| Compound | Symmetry | System | Theory | Result |
|---|---|---|---|---|
| RuCo2PtAl4 | - | (11-20) film, about 8 Å thick ({110} on the underlying cubic axes), with Ga for the outermost Al | GGA-PBEsol | average nearest-neighbor distance 2.472 angstrom; thickness t measured between outermost atomic centres 6.617 angstrom; substituent–host nearest-neighbor distance in the film 2.495 angstrom |
| VIrGa | - | (10$\bar{1}$0) thin film, about 12 Å thick (on the ordered crystal's own axes), with In for the outermost Ga | GGA-PBEsol | average nearest-neighbor distance 2.525 angstrom; thickness t measured between outermost atomic centres 11.33 angstrom; substituent–host nearest-neighbor distance in the film 2.684 angstrom |
| NaOsOCl$_4$ | No. 12 | two-dimensional crystal, 1 layer | rev-vdW-DF2 | average nearest-neighbor distance 2.302 angstrom; thickness t measured between outermost atomic centres 3.298 angstrom; cell parameter a 3.685 angstrom; b lattice parameter 6.809 angstrom |
| LaY$_2$ScO$_6$ | No. 8 | (010) slab, 7.4 Å film | HSE | average nearest-neighbor distance 2.113 angstrom; vertical distance between the film's topmost and bottommost nuclei 6.195 angstrom; closest atom–atom distance 1.963 angstrom |
| La$_3$GeS$_2$ | No. 164 | (11$\bar{2}$0) slab, 8.5 Å film | r²SCAN | average nearest-neighbor distance 2.888 angstrom; vertical distance between the film's topmost and bottommost nuclei 6.605 angstrom; closest atom–atom distance 2.845 angstrom |
| ordered Zr$_{0.6}$Ti$_{0.4}$N | No. 71 | (010) slab, 4.4 Å film | r²SCAN | average nearest-neighbor distance 2.143 angstrom; vertical distance between the film's topmost and bottommost nuclei 2.438 angstrom; closest atom–atom distance 2.063 angstrom |
| HoTiGe | P4/nmm | (001) surface, 7.6 Å film | GGA-PBEsol | average nearest-neighbor distance 2.789 angstrom; vertical distance between the film's topmost and bottommost nuclei 5.135 angstrom; closest atom–atom distance 2.715 angstrom |
| LaSc$_5$Zn$_4$ | - | (101) thin film, about 10 Å thick (on the ordered crystal's own axes), with Zr for the outermost Sc | GGA-PBEsol | average nearest-neighbor distance 2.850 angstrom; thickness t measured between outermost atomic centres 8.964 angstrom; substituent–host nearest-neighbor distance in the film 2.812 angstrom |
| FeCoSi | No. 62 | (010) slab, 7.4 Å film | GGA-PBEsol | average nearest-neighbor distance 2.314 angstrom; vertical distance between the film's topmost and bottommost nuclei 5.967 angstrom; closest atom–atom distance 2.222 angstrom |
| TiCoGa$_2$ | No. 63 | (001) slab, 6.2 Å film | r²SCAN | average nearest-neighbor distance 2.380 angstrom; vertical distance between the film's topmost and bottommost nuclei 5.503 angstrom; closest atom–atom distance 2.354 angstrom |
| In4GaP4Sb | Imm2 | (100) surface, 8.4 Å film | r²SCAN | average nearest-neighbor distance 2.512 angstrom; vertical distance between the film's topmost and bottommost nuclei 7.661 angstrom; closest atom–atom distance 2.339 angstrom |
| La$_2$Ni | No. 12 | (110) slab, 10.5 Å film | GGA-PBEsol | average nearest-neighbor distance 2.634 angstrom; vertical distance between the film's topmost and bottommost nuclei 9.744 angstrom; closest atom–atom distance 2.520 angstrom |